Computed values

crystal & symmetry & method & result \\
\hline
SbCO$_{2}$I$_{3}$ & No. 123 & r²SCAN+rVV10 & mass per unit volume 4.22 g/cm^3; formation energy ΔE$_{cp}$ relative to the most competing phases 138 meV per atom; E$_{coh}$ 3.60 eV/atom; electronic density of states at the Fermi level N(E$_{F}$) 0.00 per eV per atom \\
HfAlInS$_{5}$ & No. 164 & r²SCAN+rVV10 & mass per unit volume 4.48 g/cm^3; E$_{coh}$ 4.84 eV/atom \\
CaAlSi & Cmcm & r2SCAN meta-GGA & mass per unit volume 2.53 g/cm^3; E$_{coh}$ 3.81 eV/atom; electronic density of states at the Fermi level N(E$_{F}$) 0.444 per eV per atom \\
NiLaP & No. 187 & r2SCAN meta-GGA & mass per unit volume 6.60 g/cm^3; formation energy ΔE$_{cp}$ relative to the most competing phases 19 meV per atom; E$_{coh}$ 5.25 eV/atom; electronic density of states at the Fermi level N(E$_{F}$) 0.44 per eV per atom \\
K2ZnBr4 & P21 & r²SCAN+rVV10 & mass per unit volume 3.43 g/cm^3; formation energy ΔE$_{cp}$ relative to the most competing phases -18 meV per atom; E$_{coh}$ 2.95 eV/atom \\
CsIClF & No. 99 & r2SCAN meta-GGA & mass per unit volume 3.75 g/cm^3; E$_{coh}$ 2.66 eV/atom \\
Ni$_{2}$Ca$_{7}$Si & No. 187 & r2SCAN meta-GGA & mass per unit volume 2.15 g/cm^3; E$_{coh}$ 3.08 eV/atom \\
Po$_{2}$TeO$_{6}$ & No. 164 & r2SCAN meta-GGA & mass per unit volume 8.94 g/cm^3; formation energy ΔE$_{cp}$ relative to the most competing phases 202 meV per atom; E$_{coh}$ 3.51 eV/atom \\
TlAs & No. 225 & r2SCAN meta-GGA & mass per unit volume 9.33 g/cm^3; E$_{coh}$ 2.28 eV/atom; electronic density of states at the Fermi level N(E$_{F}$) 0.58 per eV per atom \\
ScSO$_{4}$Cl & No. 129 & r²SCAN+rVV10 & mass per unit volume 2.77 g/cm^3; formation energy ΔE$_{cp}$ relative to the most competing phases 2 meV per atom; E$_{coh}$ 5.18 eV/atom \\
CsPbClF2 & P4mm & r²SCAN+rVV10 & mass per unit volume 5.06 g/cm^3; formation energy ΔE$_{cp}$ relative to the most competing phases 77 meV per atom; E$_{coh}$ 3.81 eV/atom \\
Be(SCN)2 & C2 & DFT-LDA & mass per unit volume 1.70 g/cm^3 \\
Sc8O11 & P-1 & r2SCAN meta-GGA & mass per unit volume 3.74 g/cm^3; formation energy ΔE$_{cp}$ relative to the most competing phases 26 meV per atom; E$_{coh}$ 7.04 eV/atom \\
CrSr$_{2}$SbO$_{6}$ & No. 148 & r2SCAN meta-GGA & mass per unit volume 6.04 g/cm^3; E$_{coh}$ 5.23 eV/atom \\
MgTi4C2Se & P-6m2 & r2SCAN meta-GGA & mass per unit volume 4.55 g/cm^3; E$_{coh}$ 5.64 eV/atom; electronic density of states at the Fermi level N(E$_{F}$) 0.354 per eV per atom \\
WSI$_{4}$ & No. 79 & r²SCAN+D4 & mass per unit volume 5.29 g/cm^3 \\